At the B3LYP-D4/C-PCM with 12 explicit outer waters level, [Au(C<sub>2</sub>H<sub>3</sub>N<sub>3</sub>)(OH)](aq) (linear, singlet, ligand bound by 1 ring N, protonated at ring N; ligand, in any protonation state: 1,2,4-triazole) shows a mean bond length from Au to the ligand's ring N of 2.022 Å, a mean bond length from Au to hydroxide of 2.020 Å, a number of hydrogen bonds donated to the outer waters of 2 and a number of hydrogen bonds accepted from the outer waters of 3.